{"formula": "Fe monomer on bare AlN(10-10)", "xc": "r²SCAN+rVV10", "shortest interatomic distance to N at the top of the lowest hopping barrier [angstrom]": 2.09, "adatom height at the transition state of the easiest hop, relative to the clean surface's outermost atom [angstrom]": 1.50, "Bader charge at the transition state of the lowest-barrier hop [e]": 0.07, "size of the adatom's Hirshfeld spin moment at the activated state of the easiest hop [μB]": 3.78}
{"formula": "Si monomer on bare ZrN(100)", "xc": "r²SCAN+rVV10", "remark": "the program warned about an electronic state", "shortest interatomic distance to N at the top of the lowest hopping barrier [angstrom]": 2.60, "adatom height at the transition state of the easiest hop, relative to the clean surface's outermost atom [angstrom]": 1.95, "Bader charge at the transition state of the lowest-barrier hop [e]": -0.44, "size of the adatom's Hirshfeld spin moment at the activated state of the easiest hop [μB]": 0.00}
{"formula": "single Pt adatom on monolayer h-BN under 1.5% of biaxial tension", "xc": "r²SCAN+rVV10", "adatom–N bond length (shortest) at the most stable site [angstrom]": 2.00, "perpendicular height over the clean surface's highest atom, in the most favorable site [angstrom]": 2.05, "q_Bader at the most stable adsorption site [e]": -0.09, "magnitude of the adatom's Hirshfeld magnetic moment (spin only) at the lowest-energy site [μB]": 0.00}